Computed values

formula  space group  system  method  IP [eV]
TiS2I2  P-1  isolated sheet, 2-layer slab  vdW-DF-C09  5.8